Calculations on gaseous Ru(OOH)F4 with PW6B95-D3(BJ)//ωB97X-D3(BJ) yield a relative energy of the doublet state with respect to the quartet of -0.7 kJ mol⁻¹.